Relaxed structures from a DFT study of these cases:
- an O vacancy with 2 N in place of 2 O beside it near the interface of amorphous SiO2 on β-Ga2O3(-201)
- an O vacancy near the interface of amorphous SiO2 on β-Ga2O3(-201)

They can include metastable forms and reference structures, such as a clean host or a free molecule. Learned potentials proposed many of the starting structures, and made any amorphous part.

A periodic cell (Ga60N2O153Si33, charge +2), relaxed in r2SCAN:
248
Lattice="10.5862 0 0 0.3246 10.5813 0 0 0 27.0751" pbc="T T T"
Ga 8.001 0.613 0.361
Ga 4.09 6.858 0.357
Ga 10.286 2.893 0.604
Ga 1.771 4.775 0.679
O 9.79 1.117 0.833
O 3.521 5.174 0.884
O 5.833 7.186 0.911
O 8.057 9.416 0.889
O 8.966 6.513 1.006
O 1.438 3.046 1.133
O 2.062 0.353 1.228
Ga 6.383 8.859 1.296
O 10.754 8.892 1.251
O 6.943 1.664 1.398
O 3.026 8.025 1.395
O 4.127 2.401 1.497
O 9.085 3.856 1.546
O 6.303 4.488 1.472
O 5.141 10.13 1.504
O 0.844 5.994 1.672
Ga 4.551 4.128 2.234
Ga 0.162 0.096 2.266
Ga 5.339 1.209 2.339
Ga 7.473 3.243 2.3
Ga 6.613 6.138 2.326
Ga 9.042 8.493 2.268
Ga 2.459 2.103 2.418
Ga 1.455 7.575 2.421
Ga 3.528 9.628 2.402
Ga 9.704 5.469 2.497
O 7.221 8.013 2.967
O 0.797 1.532 3.327
O 1.711 9.341 3.318
O 9.543 10.071 3.264
O 3.514 0.77 3.442
O 5.795 2.894 3.44
O 2.997 3.682 3.411
O 7.97 5.31 3.425
O 5.099 5.694 3.38
O 10.051 7.3 3.387
O 6.385 0.118 3.625
O 8.539 2.292 3.652
O 0.134 4.392 3.71
O 4.553 8.562 3.654
O 2.322 6.552 3.768
Ga 8.053 0.613 4.175
Ga 10.238 2.699 4.199
Ga 1.842 4.836 4.209
Ga 4.048 6.899 4.231
Ga 6.213 9.058 4.239
Ga 1.544 9.462 5.206
Ga 3.428 0.964 5.29
Ga 5.616 3.1 5.255
Ga 7.795 5.239 5.272
Ga 9.947 7.347 5.256
O 1.04 7.802 5.827
O 3.225 9.868 5.822
O 5.11 1.432 5.861
O 7.298 3.573 5.857
O 9.477 5.678 5.873
O 0.061 0.069 6.01
O 7.901 0.74 6.048
O 2.261 2.164 6.047
O 4.455 4.279 6.048
O 6.601 6.443 5.983
O 8.747 8.546 5.961
O 10.1 2.833 6.067
O 1.681 4.939 6.067
O 3.863 7.061 6.073
O 6.036 9.195 6.058
Ga 2.09 6.7 7.038
Ga 9.41 10.067 7.033
Ga 6.121 0.382 7.104
Ga 0.707 1.585 7.077
Ga 8.323 2.479 7.072
Ga 2.899 3.689 7.063
Ga 10.519 4.573 7.085
Ga 5.069 5.826 7.052
Ga 7.227 7.949 7.055
Ga 4.248 8.828 7.072
O 3.285 5.435 8.049
O 5.472 7.589 8.047
O 9.505 1.243 8.104
O 1.129 3.332 8.117
O 8.964 3.984 8.146
O 0.562 6.107 8.108
O 2.704 8.225 8.09
O 7.643 9.688 8.056
O 4.876 10.373 8.086
O 6.78 1.907 8.158
O 10.429 8.975 8.242
O 1.723 0.519 8.312
O 3.92 2.638 8.342
O 6.104 4.777 8.298
O 8.266 6.859 8.275
Ga 9.962 7.299 8.814
Ga 1.53 9.423 8.835
Ga 3.406 0.96 8.945
Ga 5.595 3.114 8.897
Ga 7.793 5.189 8.872
Ga 3.087 5.569 9.869
Ga 5.277 7.763 9.884
Ga 7.497 9.772 9.914
Ga 9.297 1.409 9.959
Ga 1.02 3.41 9.98
O 4.766 6.073 10.376
O 6.998 8.081 10.428
O 9.183 10.253 10.417
O 0.426 1.795 10.573
O 2.677 3.92 10.577
O 4.181 8.996 10.624
O 5.975 0.303 10.724
O 2.03 6.811 10.698
O 9.825 7.339 10.682
O 1.337 9.47 10.684
O 3.189 1.174 10.771
O 5.563 3.308 10.783
O 10.418 4.629 10.778
O 7.668 5.227 10.758
N 8.269 2.341 11.329
Ga 5.664 5.042 11.61
Ga 0.506 6.215 11.618
Ga 7.994 7.018 11.635
Ga 10.246 9.217 11.633
Ga 6.481 1.777 11.746
Ga 2.692 8.412 11.671
Ga 8.938 4.108 11.806
Ga 1.49 0.755 11.884
Ga 4.728 10.448 11.927
Ga 3.617 2.822 11.958
O 8.677 8.627 12.493
O 6.383 6.409 12.619
O 2.984 10.05 12.649
O 10.412 0.197 12.68
O 4.888 1.612 12.7
O 4.256 4.457 12.827
O 0.805 7.873 12.792
Ga 9.107 1.448 12.907
O 2.007 2.33 12.898
O 1.403 5.135 12.897
O 3.7 7.332 12.88
O 8.988 5.887 12.951
O 5.758 9.337 13.156
O 9.719 3.156 13.364
Ga 3.054 5.746 13.367
O 7.526 0.719 13.489
Ga 7.527 9.515 13.591
Ga 0.892 3.53 13.725
Ga 5.414 7.6 13.683
Si 0.732 7.832 14.432
Si 8.55 6.513 14.476
O 7.469 7.767 14.52
O 1.847 6.72 14.937
O 9.931 7.231 14.989
O 1.055 9.312 14.965
O 4.803 7.229 15.341
O 0.938 4.145 15.436
N 7.971 5.266 15.449
O 9.343 0.285 15.685
O 7.746 2.502 15.805
Si 1.649 5.456 16.006
O 3.245 5.138 16.124
Si 0.604 10.366 16.102
Si 7.284 3.992 16.241
O 1.223 1.1 16.284
O 5.675 4.029 16.32
Si 8.175 1.08 16.488
O 3.36 2.675 16.665
Si 4.813 7.961 16.741
O 6.883 0.199 16.894
Si 4.158 4.048 16.898
O 3.879 9.31 16.868
O 6.348 8.364 17.15
O 0.86 6.034 17.27
Si 2.133 1.899 17.384
O 0.612 9.507 17.453
O 8.906 1.521 17.867
O 7.858 4.008 17.971
O 4.188 7.051 17.951
Si 6.734 9.664 18.018
O 1.246 2.869 18.34
O 2.895 0.893 18.367
Si 3.78 9.975 18.361
O 4.266 4.481 18.465
O 9.084 6.214 18.605
Si 10.721 6.239 18.694
O 6.377 6.073 18.773
O 5.355 10.026 18.847
Si 8.372 2.62 18.885
Si 7.784 5.401 19.04
Si 4.755 5.955 18.971
Si 0.992 9.147 18.98
O 7.992 9.419 19.02
O 2.597 9.225 19.214
O 0.564 7.636 19.315
O 6.974 2.212 19.563
Si 0.604 3.455 19.712
O 0.626 5.062 19.661
O 9.623 3.006 19.789
O 10.554 10.089 19.835
Si 9.001 9.773 20.254
O 7.789 4.795 20.513
O 4.285 6.217 20.477
O 8.09 0.477 21.026
Si 6.876 1.526 21.058
O 1.31 3.048 21.08
O 5.442 0.834 21.269
O 9.074 8.56 21.318
O 3.261 10.282 21.726
Si 7.213 4.326 21.982
Si 4.333 5.659 22.01
O 3.504 2.3 22.14
O 7.243 2.71 22.093
O 5.668 4.746 22.116
Si 4.085 0.809 22.16
Si 2.299 3.341 22.331
O 2.98 4.808 22.302
O 0.85 8.797 22.562
Si 9.789 8.678 22.777
Si 2.133 9.778 22.843
O 8.207 4.993 23.048
O 4.468 6.881 23.044
O 1.168 0.588 23.331
O 9.237 10.047 23.471
O 9.266 7.38 23.592
O 4.527 0.511 23.684
O 1.456 3.108 23.72
O 3.051 9.191 24.034
Si 8.235 6.224 24.109
O 6.705 6.63 24.332
Si 0.892 1.744 24.4
Si 5.203 7.192 24.476
O 9.893 1.637 24.732
O 5.506 8.776 24.737
Si 4.381 9.908 24.662
Si 8.971 0.271 24.873
O 8.748 5.714 25.538
O 4.245 6.674 25.648
O 7.655 0.742 25.653
O 1.613 1.46 25.841
O 9.913 9.716 25.88
O 4.048 10.526 26.123
O 10.795 7.236 26.273
O 1.785 9.389 26.334
Si 2.224 0.192 26.665
O 0.153 4.627 26.689
Si 9.786 6.021 26.715
Si 0.349 8.786 26.667

A periodic cell (Ga60N2O153Si33, charge +2), relaxed in r2SCAN:
248
Lattice="10.5862 0 0 0.3246 10.5813 0 0 0 27.0751" pbc="T T T"
Ga 7.991 0.586 0.342
Ga 4.089 6.818 0.376
Ga 10.278 2.882 0.581
Ga 1.767 4.753 0.68
O 9.769 1.111 0.831
O 3.51 5.147 0.925
O 5.828 7.159 0.928
O 8.05 9.39 0.874
O 8.975 6.53 1.014
O 2.046 0.347 1.233
O 1.412 3.04 1.166
O 10.756 8.889 1.241
Ga 6.379 8.835 1.282
O 6.924 1.632 1.376
O 3.022 7.997 1.391
O 4.103 2.373 1.488
O 9.071 3.852 1.518
O 6.29 4.47 1.465
O 5.125 10.099 1.481
O 0.834 5.978 1.662
Ga 4.546 4.092 2.242
Ga 9.039 8.458 2.241
Ga 0.141 0.081 2.25
Ga 5.322 1.18 2.311
Ga 7.459 3.215 2.252
Ga 6.606 6.113 2.333
Ga 2.443 2.073 2.422
Ga 1.449 7.549 2.412
Ga 3.52 9.6 2.386
Ga 9.692 5.453 2.487
O 7.217 7.997 2.967
O 9.523 10.047 3.245
O 0.777 1.502 3.33
O 1.711 9.307 3.302
O 3.494 0.727 3.437
O 5.761 2.866 3.415
O 2.993 3.639 3.435
O 7.969 5.309 3.424
O 5.099 5.661 3.395
O 10.056 7.287 3.386
O 6.357 0.096 3.612
O 8.509 2.277 3.613
O 10.705 4.376 3.694
O 4.539 8.545 3.667
O 2.311 6.528 3.771
Ga 8.029 0.599 4.134
Ga 10.203 2.685 4.156
Ga 1.827 4.809 4.19
Ga 4.041 6.873 4.218
Ga 6.211 9.03 4.236
Ga 5.584 3.075 5.225
Ga 9.937 7.311 5.247
Ga 1.553 9.407 5.167
Ga 3.429 0.912 5.276
Ga 7.775 5.221 5.269
O 7.268 3.549 5.82
O 1.022 7.78 5.846
O 0.066 0.009 5.947
O 5.096 1.403 5.851
O 9.465 5.651 5.866
O 3.198 9.838 5.864
O 7.894 0.713 6.013
O 2.254 2.106 6.04
O 10.065 2.8 6.025
O 4.43 4.244 6.047
O 6.59 6.438 5.975
O 8.732 8.504 5.964
O 1.648 4.9 6.055
O 3.852 7.033 6.064
O 6.032 9.182 6.063
Ga 9.401 10.021 6.949
Ga 0.686 1.549 6.968
Ga 8.289 2.462 7.044
Ga 5.067 5.798 7.035
Ga 2.077 6.645 6.992
Ga 6.098 0.35 7.094
Ga 2.863 3.651 7.051
Ga 10.481 4.55 7.092
Ga 7.218 7.921 7.09
Ga 4.261 8.792 7.06
O 9.55 1.153 7.988
O 3.251 5.396 8.018
O 5.463 7.581 8.046
O 6.762 1.875 8.112
O 1.067 3.279 8.096
O 8.91 3.961 8.094
O 0.555 6.117 8.115
O 2.738 8.121 8.126
O 7.64 9.696 8.072
O 4.822 10.359 8.101
O 3.866 2.596 8.318
O 6.097 4.761 8.261
O 8.263 6.832 8.279
O 10.399 8.992 8.299
O 1.575 0.488 8.423
Ga 5.561 3.092 8.787
Ga 1.57 9.285 8.833
Ga 7.79 5.16 8.933
Ga 9.931 7.281 8.867
Ga 3.337 0.939 8.97
Ga 10.024 0.77 9.678
Ga 2.997 5.57 9.809
Ga 5.212 7.826 9.881
Ga 7.484 9.864 9.935
Ga 0.855 3.492 9.962
O 4.65 6.142 10.353
O 6.923 8.187 10.425
O 2.569 3.922 10.527
O 9.154 10.337 10.539
O 10.272 4.724 10.561
O 0.408 1.85 10.709
O 5.557 3.313 10.656
O 7.46 5.384 10.723
O 9.748 7.388 10.737
O 4.101 9.035 10.665
O 1.223 9.44 10.67
O 6.016 0.39 10.83
O 3.163 1.186 10.786
O 2.019 6.648 10.983
Ga 5.698 5.102 11.481
Ga 7.861 7.056 11.647
Ga 0.218 6.079 11.686
Ga 6.287 1.964 11.757
Ga 2.595 8.486 11.757
Ga 10.154 9.153 11.773
Ga 3.541 2.835 11.864
Ga 4.687 10.453 11.996
Ga 1.444 0.817 12.056
O 8.521 8.676 12.549
N 7.796 2.597 12.615
O 4.199 4.492 12.598
O 10.335 0.191 12.73
O 4.772 1.643 12.741
Ga 2.889 5.764 12.712
O 6.287 6.455 12.657
O 2.918 10.095 12.709
O 0.718 7.914 12.868
O 2.051 2.355 12.961
O 1.216 5.086 12.961
O 8.974 5.951 13.047
O 3.577 7.395 12.955
O 5.702 9.351 13.239
Ga 9.083 1.318 13.411
Ga 8.512 4.11 13.591
Ga 5.27 7.591 13.738
O 9.927 2.92 13.885
Ga 7.44 9.403 13.85
Ga 1.059 3.504 13.953
O 7.693 0.471 14.403
Si 0.739 7.884 14.524
Si 8.534 6.613 14.605
O 7.371 7.736 14.697
O 1.789 6.756 15.006
O 1.162 9.352 15.026
O 9.876 7.391 15.088
N 8.092 5.069 15.224
O 4.76 7.277 15.426
O 1.117 4.159 15.608
O 9.618 0.469 15.72
O 7.635 2.53 15.789
Si 1.732 5.55 16.102
Si 8.123 1.002 16.239
Si 0.788 10.422 16.182
Si 7.307 4.027 16.286
O 1.489 1.089 16.361
O 5.725 4.235 16.404
O 3.292 5.28 16.386
O 3.517 2.752 16.746
O 6.926 0.065 16.845
Si 4.829 7.973 16.836
Si 4.231 4.159 17.033
O 3.947 9.354 16.962
O 6.387 8.285 17.232
O 0.839 6.1 17.32
Si 2.321 1.942 17.474
O 0.708 9.542 17.517
O 8.781 1.506 17.718
O 7.907 4.072 17.965
Si 6.819 9.612 18.038
O 4.228 7.097 18.079
O 1.381 2.889 18.397
O 3.096 0.965 18.483
Si 3.887 10.014 18.459
O 4.378 4.507 18.619
O 9.111 6.27 18.672
Si 8.393 2.583 18.791
Si 10.752 6.278 18.76
O 6.434 6.126 18.926
O 5.471 9.994 18.916
Si 1.065 9.178 19.047
O 8.097 9.376 19.009
Si 7.836 5.421 19.115
Si 4.81 6.005 19.095
O 2.665 9.296 19.29
O 0.641 7.662 19.391
O 7.011 2.252 19.552
O 9.673 2.939 19.68
Si 0.636 3.451 19.72
O 0.62 5.062 19.7
O 10.608 10.116 19.891
Si 9.048 9.773 20.265
O 7.882 4.77 20.564
O 4.288 6.287 20.577
O 8.069 0.458 21.013
Si 6.888 1.547 21.031
O 1.31 3.059 21.116
O 5.427 0.906 21.243
O 9.116 8.553 21.326
O 3.271 10.31 21.76
Si 7.243 4.314 22.009
O 7.261 2.699 22.105
O 5.699 4.759 22.13
Si 4.353 5.667 22.076
Si 4.112 0.822 22.184
O 3.493 2.296 22.256
Si 2.293 3.351 22.373
O 3.002 4.807 22.357
O 0.878 8.802 22.596
Si 9.817 8.668 22.785
Si 2.154 9.791 22.873
O 8.213 4.977 23.1
O 4.488 6.881 23.118
O 1.183 0.588 23.392
O 9.242 10.035 23.467
O 9.299 7.369 23.604
O 4.631 0.442 23.669
O 1.418 3.132 23.749
Si 8.255 6.228 24.129
O 3.083 9.195 24.051
Si 0.858 1.765 24.419
O 6.738 6.673 24.36
Si 5.221 7.177 24.546
O 9.855 1.645 24.721
Si 4.403 9.916 24.692
Si 8.958 0.264 24.86
O 5.478 8.753 24.906
O 7.633 0.712 25.64
O 8.757 5.721 25.563
O 4.268 6.578 25.684
O 1.537 1.501 25.89
O 9.919 9.723 25.877
O 3.699 0.047 26.101
O 0.23 7.238 26.274
O 1.796 9.406 26.329
Si 2.201 0.228 26.664
O 0.162 4.621 26.683
Si 9.807 6.027 26.724
Si 0.361 8.792 26.657

A periodic cell (Ga60N2O153Si33, charge +3, net moment 1 μB), relaxed in r2SCAN:
248
Lattice="10.5862 0 0 0.3246 10.5813 0 0 0 27.0751" pbc="T T T"
Ga 8.019 0.6 0.361
Ga 4.109 6.845 0.364
Ga 10.319 2.886 0.593
Ga 1.791 4.778 0.693
O 9.804 1.115 0.839
O 3.546 5.163 0.919
O 5.85 7.182 0.911
O 8.076 9.409 0.901
O 8.976 6.508 1.019
O 1.478 3.036 1.133
O 2.083 0.372 1.23
Ga 6.401 8.85 1.289
O 10.769 8.89 1.255
O 6.95 1.645 1.402
O 3.046 8.021 1.395
O 4.175 2.405 1.542
O 9.12 3.845 1.544
O 6.317 4.489 1.477
O 5.165 10.136 1.503
O 0.86 5.997 1.671
Ga 0.162 0.08 2.267
Ga 7.491 3.243 2.251
Ga 4.598 4.221 2.299
Ga 6.666 6.133 2.313
Ga 9.062 8.475 2.269
Ga 5.419 1.14 2.412
Ga 1.476 7.568 2.431
Ga 3.544 9.621 2.389
Ga 2.401 2.094 2.472
Ga 9.73 5.461 2.502
O 7.246 7.998 2.968
O 0.777 1.521 3.345
O 1.738 9.343 3.318
O 9.56 10.057 3.274
O 3.54 0.803 3.427
O 5.725 2.857 3.423
O 3.025 3.672 3.39
O 8.004 5.305 3.431
O 5.149 5.727 3.412
O 10.082 7.295 3.393
O 8.52 2.292 3.648
O 6.425 0.082 3.662
O 0.17 4.378 3.702
O 4.576 8.577 3.655
O 2.359 6.535 3.76
Ga 8.092 0.603 4.195
Ga 10.215 2.71 4.202
Ga 1.869 4.831 4.219
Ga 4.067 6.919 4.246
Ga 6.249 9.014 4.258
Ga 1.562 9.452 5.211
Ga 3.451 0.955 5.299
Ga 5.619 3.087 5.261
Ga 7.809 5.233 5.273
Ga 9.963 7.337 5.262
O 7.305 3.56 5.844
O 1.057 7.793 5.83
O 3.246 9.861 5.816
O 5.134 1.415 5.861
O 9.494 5.666 5.876
O 0.08 0.059 6.015
O 2.281 2.159 6.045
O 4.465 4.276 6.043
O 6.619 6.436 5.992
O 8.761 8.537 5.968
O 7.925 0.735 6.061
O 10.11 2.826 6.07
O 1.7 4.928 6.072
O 3.879 7.061 6.083
O 6.054 9.182 6.07
Ga 2.108 6.697 7.043
Ga 9.429 10.057 7.038
Ga 6.136 0.373 7.114
Ga 0.728 1.576 7.075
Ga 8.336 2.473 7.076
Ga 2.922 3.682 7.072
Ga 10.536 4.564 7.09
Ga 5.085 5.817 7.056
Ga 7.241 7.94 7.068
Ga 4.264 8.824 7.087
O 9.531 1.236 8.106
O 1.145 3.321 8.127
O 8.977 3.976 8.15
O 3.303 5.43 8.051
O 0.581 6.096 8.115
O 5.488 7.579 8.057
O 2.715 8.222 8.093
O 7.663 9.684 8.066
O 4.894 10.368 8.094
O 6.803 1.897 8.17
O 1.74 0.519 8.325
O 6.117 4.761 8.305
O 8.28 6.854 8.28
O 10.438 8.976 8.264
O 3.943 2.635 8.352
Ga 9.978 7.293 8.808
Ga 1.547 9.42 8.842
Ga 5.617 3.099 8.92
Ga 7.806 5.184 8.867
Ga 3.428 0.956 8.955
Ga 3.113 5.567 9.87
Ga 5.287 7.761 9.893
Ga 7.501 9.777 9.917
Ga 9.347 1.385 9.953
Ga 1.05 3.395 9.99
O 4.792 6.062 10.384
O 7.011 8.085 10.435
O 9.174 10.282 10.462
O 0.428 1.798 10.616
O 2.699 3.924 10.591
O 4.194 8.991 10.627
O 2.064 6.817 10.702
O 9.84 7.32 10.68
O 1.335 9.478 10.69
O 5.995 0.293 10.762
O 3.209 1.189 10.776
O 5.627 3.287 10.811
O 10.448 4.608 10.817
O 7.7 5.231 10.76
N 8.193 2.458 11.174
Ga 5.684 5.03 11.618
Ga 0.543 6.221 11.595
Ga 8.008 7.012 11.618
Ga 10.251 9.206 11.621
Ga 2.715 8.431 11.689
Ga 6.513 1.707 11.843
Ga 8.961 4.125 11.831
Ga 1.527 0.73 11.886
Ga 4.705 10.441 11.941
Ga 3.647 2.797 11.961
O 8.712 8.598 12.507
O 6.404 6.396 12.631
O 10.451 0.155 12.715
O 4.899 1.595 12.745
O 2.988 10.039 12.678
O 4.275 4.437 12.832
O 0.808 7.868 12.792
O 2.022 2.32 12.903
O 1.405 5.138 12.902
O 3.711 7.321 12.892
O 8.983 5.843 12.989
O 5.742 9.327 13.166
O 9.711 3.037 13.349
Ga 3.071 5.729 13.335
O 7.55 0.711 13.412
Ga 9.279 1.252 13.5
Ga 7.505 9.465 13.542
Ga 0.906 3.524 13.691
Ga 5.418 7.582 13.705
Si 0.722 7.837 14.424
Si 8.53 6.563 14.458
O 7.429 7.773 14.54
O 1.817 6.73 14.948
O 9.905 7.265 14.984
O 1.027 9.323 14.975
O 0.895 4.143 15.402
O 4.792 7.19 15.359
O 9.403 0.5 15.53
N 7.957 5.288 15.476
O 7.701 2.531 15.804
Si 1.598 5.456 15.992
Si 0.648 10.424 16.075
O 1.276 1.137 16.247
O 3.187 5.154 16.167
Si 7.248 4.007 16.3
O 5.657 4.122 16.346
Si 8.177 1.125 16.485
O 3.401 2.694 16.656
Si 4.803 7.948 16.744
O 3.876 9.307 16.846
O 6.963 0.148 16.859
Si 4.134 4.094 16.925
O 6.345 8.349 17.146
O 0.766 6.009 17.238
Si 2.169 1.933 17.375
O 0.497 9.641 17.451
O 8.946 1.553 17.832
O 7.847 4.01 17.984
O 4.181 7.069 17.979
Si 6.747 9.643 18.009
O 2.916 0.915 18.349
O 1.272 2.905 18.318
Si 3.78 9.989 18.332
O 4.244 4.499 18.496
O 9.054 6.217 18.639
Si 10.691 6.252 18.683
O 6.358 6.071 18.814
O 5.361 10.043 18.806
Si 8.403 2.621 18.895
Si 4.732 5.973 19.01
Si 0.948 9.2 18.955
O 7.988 9.408 19.028
Si 7.763 5.404 19.086
O 0.532 7.677 19.233
O 2.556 9.264 19.154
O 7.013 2.173 19.551
Si 0.639 3.486 19.703
O 0.636 5.096 19.656
O 9.66 3.016 19.776
O 10.526 10.106 19.861
Si 8.98 9.751 20.282
O 7.785 4.758 20.536
O 4.259 6.235 20.512
O 8.043 0.432 21.066
Si 6.852 1.507 21.056
O 1.354 3.066 21.058
O 5.395 0.857 21.215
O 9.079 8.523 21.323
O 3.24 10.278 21.725
Si 7.195 4.304 22.009
Si 4.324 5.665 22.043
O 7.212 2.688 22.093
O 5.656 4.745 22.125
Si 4.074 0.795 22.16
O 3.49 2.284 22.215
O 2.978 4.807 22.341
Si 2.295 3.342 22.353
O 0.849 8.78 22.573
Si 9.79 8.643 22.788
Si 2.126 9.768 22.854
O 8.189 4.961 23.077
O 4.478 6.887 23.073
O 1.162 0.575 23.351
O 9.221 10.005 23.479
O 4.588 0.442 23.649
O 9.279 7.339 23.597
O 1.407 3.108 23.712
O 3.056 9.188 24.039
Si 8.238 6.199 24.13
Si 0.852 1.743 24.396
O 6.716 6.635 24.354
Si 5.206 7.172 24.514
O 9.851 1.627 24.705
Si 4.385 9.902 24.672
O 5.479 8.75 24.841
Si 8.953 0.248 24.869
O 8.758 5.691 25.558
O 7.639 0.71 25.66
O 4.247 6.605 25.664
O 1.55 1.474 25.857
O 9.928 9.72 25.886
O 3.705 0.017 26.097
O 10.799 7.233 26.277
O 1.799 9.389 26.345
Si 2.205 0.211 26.659
O 0.182 4.622 26.696
Si 9.8 6.012 26.727
Si 0.359 8.782 26.67
